We ran DFT-r2SCAN on TbMn4Al8 (I4/mmm) and found that its nearest-neighbour Mn–Mn distance is 2.54 Å, its shortest Mn–Al bond length is 2.57 Å and its shortest Tb–Al bond length is 3.05 Å.